First-principles data

* In3Zn8Ca3 in C2/m, Si replacing In (8-fold site), site fraction 1/6: r2SCAN+D3(BJ) electronic density of states near the Fermi level (within about 0.4 eV) 0.350 states/eV per atom
* Ta4N5 in I4/m: DFT (PBEsol) electronic density of states near the Fermi level (within about 0.4 eV) 0.192 states/eV per atom
* tungsten monoboride (WB) in C2/c: rev-vdW-DF2 electronic density of states near the Fermi level (within about 0.4 eV) 0.381 states/eV per atom
* Mg3Zn2 in C2/m, Cu substituting for Zn, 1 in 12: r2SCAN meta-GGA electronic density of states near the Fermi level (within about 0.4 eV) 0.286 states/eV per atom
* CaMgCu in P4/nmm: r2SCAN+SOC electronic density of states near the Fermi level (within about 0.4 eV) 0.539 states/eV per atom
* InCo4Mn in F-43m, neutral Mn vacancy defect, supercell size: 24 atoms: HSE06 hybrid DFT electronic density of states near the Fermi level (within about 0.4 eV) 0.327 states/eV per atom, spin polarization near the Fermi level -24.29 %, net spin magnetisation per cell 41.07 μ_B, max. atomic spin moment m_s 4.108 μ_B
* Rh3CoAl4 in P4/mmm, neutral O interstitial, 32-atom cell: HSEsol electronic density of states near the Fermi level (within about 0.4 eV) 0.161 states/eV per atom, spin polarization near the Fermi level 23.64 %, net spin magnetisation per cell 2.244 μ_B, max. atomic spin moment m_s 1.146 μ_B
* MoNb2Ta5C8 in C2/m, Sc replacing Ta (site 1 of 4), site fraction 1/10: DFT (PBEsol) electronic density of states near the Fermi level (within about 0.4 eV) 0.324 states/eV per atom
* AlRh2Mg2 in P4/mbm, neutral Rh-on-Al antisite defect, supercell size: 40 atoms: HISS electronic density of states near the Fermi level (within about 0.4 eV) 0.164 states/eV per atom
* Pd25Nb9Ge2 in Cm, short dopant–dopant distance: HSE06 hybrid DFT electronic density of states near the Fermi level (within about 0.4 eV) 0.438 states/eV per atom
* AlCrZrC in P-6m2, neutral Al vacancy defect (18-fold site), supercell size: 32 atoms: AM05 electronic density of states near the Fermi level (within about 0.4 eV) 0.677 states/eV per atom, spin polarization near the Fermi level 14.20 %, net spin magnetisation per cell 12.42 μ_B, max. atomic spin moment m_s 1.734 μ_B
* CrTi4N5 in R-3m, O replacing N (site 3 of 3), 20% O substitution: MVS electronic density of states near the Fermi level (within about 0.4 eV) 0.372 states/eV per atom, spin polarization near the Fermi level 3.25 %, net spin magnetisation per cell 2.969 μ_B, max. atomic spin moment m_s 2.789 μ_B
* Ir5GaAl4 in P4/mmm: r2SCAN+D3(BJ)-ATM electronic density of states near the Fermi level (within about 0.4 eV) 0.351 states/eV per atom
* ZrNi2Si2 in I4/mmm, Hf substituting for Zr, 1 in 5: HSE06 hybrid DFT electronic density of states near the Fermi level (within about 0.4 eV) 0.386 states/eV per atom
* CrV6Ge in Pm-3, neutral Cr vacancy defect, supercell size: 32 atoms: DFT (PBEsol) electronic density of states near the Fermi level (within about 0.4 eV) 1.006 states/eV per atom
* AlB2-type magnesium diboride in P6/mmm, C replacing B, site fraction 1/48: r2SCAN meta-GGA electronic density of states near the Fermi level (within about 0.4 eV) 0.206 states/eV per atom
* half-Heusler BiPtYb: r2SCAN meta-GGA electronic density of states near the Fermi level (within about 0.4 eV) 5.645 states/eV per atom
* Pd8Pt4Ba in C2/m, neutral Pd-on-Pt antisite defect, supercell size: 26 atoms: MS-B86bl electronic density of states near the Fermi level (within about 0.4 eV) 1.201 states/eV per atom
* Ti4CN2 in P1: HSE06 hybrid DFT electronic density of states near the Fermi level (within about 0.4 eV) 0.272 states/eV per atom
* TiNb2Hf2C5 in R3m, Ag replacing Ti, site fraction 1/4: DFT (PBEsol) electronic density of states near the Fermi level (within about 0.4 eV) 0.355 states/eV per atom
* Ti3Hf3C2N4 in P3m1, Mo replacing Hf (site 2 of 3), site fraction 1/12: r2SCAN meta-GGA electronic density of states near the Fermi level (within about 0.4 eV) 0.293 states/eV per atom
* SnCd3S2Se2 in Pmm2: OFR2 electronic density of states near the Fermi level (within about 0.4 eV) 0.124 states/eV per atom
* WTi in R3: r2SCAN+rVV10 electronic density of states near the Fermi level (within about 0.4 eV) 0.935 states/eV per atom
* Ti2Zr3Mg in P4/mmm, neutral Ti vacancy defect, supercell size: 24 atoms: MS-B86bl electronic density of states near the Fermi level (within about 0.4 eV) 1.082 states/eV per atom
* magnesium silicide (Mg2Si) in P4/nmm, neutral Mg-on-Si antisite defect, supercell size: 24 atoms: rSCAN (remark: doubtful) electronic density of states near the Fermi level (within about 0.4 eV) 0.296 states/eV per atom
* Sn4La3Ca3 in Amm2, Zr replacing La (site 1 of 2), site fraction 1/9: HSE06 hybrid DFT electronic density of states near the Fermi level (within about 0.4 eV) 0.438 states/eV per atom
* NiHf2As in P21/m: r2SCAN+rVV10 electronic density of states near the Fermi level (within about 0.4 eV) 0.585 states/eV per atom
* FeCo3PtNi3 in R-3m, Zn substituting for Fe, 1 in 4: HSE06 hybrid DFT electronic density of states near the Fermi level (within about 0.4 eV) 0.284 states/eV per atom, spin polarization near the Fermi level -35.02 %, net spin magnetisation per cell 44.78 μ_B, max. atomic spin moment m_s 3.370 μ_B
* PtCaRa2O6 in Fm-3m, neutral Ra-on-Ca antisite defect, supercell size: 40 atoms: DFT-LDA electronic density of states near the Fermi level (within about 0.4 eV) 0.652 states/eV per atom
* AlB2-type ZrB2 in P6/mmm, Rh substituting for Zr, 1 in 8: r2SCAN+SOC electronic density of states near the Fermi level (within about 0.4 eV) 0.218 states/eV per atom
* Mo7Ag in C2/m, neutral Mo vacancy (site 2 of 4), 32-atom cell: r2SCAN meta-GGA electronic density of states near the Fermi level (within about 0.4 eV) 0.709 states/eV per atom
* CsCl-type ruthenium monosilicide, Na replacing Si, site fraction 1/16: MS-PBEl (remark: doubtful) electronic density of states near the Fermi level (within about 0.4 eV) 0.221 states/eV per atom